Calculated properties

With r2SCAN+rVV10, we obtain for Na/Al co-substituted wurtzite ZnO with cation-site fractions of 25% Na and 25% Al (0 GPa, Zn24Na12Al12O48 quasirandom supercell, single configuration) a mass density of 4.260 g/cm^3, an effective frequency of polar phonons polarised perpendicular to c of 379 cm⁻¹ and a c-axis effective polar phonon wavenumber of 376 cm⁻¹.

With r2SCAN+rVV10, we obtain for polar orthorhombic (Pca21) ZrO2 with Ge on 6.25% of the cation sites and Sn on 6.25% of the cation sites (0 GPa, Zr28Ge2Sn2O64 quasirandom supercell, single configuration) a mass density of 6.053 g/cm^3 and an effective polar phonon frequency of 271 cm⁻¹.

With PBEsol, we obtain for randomly distributed Mg_Al substitutional defects in Al3Sc [Pm-3m, cubic] (c = 2.9/100 per lattice site, or 4% relative to Al sites only) a ρ of 3.06 g/cm^3 and a volume change relative to the perfect crystal with the same number of lattice sites (uncertainty at least 0.5 percentage points) of 0.7 %.

Calculations on polar orthorhombic (Pca21) Hf0.5Zr0.5O2 with Mg on 6.25% of the cation sites and W on 6.25% of the cation sites (0 GPa, Hf14Zr14Mg2W2O64 quasirandom supercell, single configuration) with r2SCAN+rVV10 yield a mass density of 8.156 g/cm^3 and an effective polar phonon frequency of 304 cm⁻¹.

Calculations on solid Hf(C12H24N3)2Cl2 (C12H24N3 has SMILES CC(C)N=C([N-]C(C)C)N1CCCCC1) (hypothetical molecular crystal built by substitution into the Ti analogue's structure, P-1, 2 f.u. per primitive cell) with rev-vdW-DF2 yield a ρ of 1.552 g/cm^3.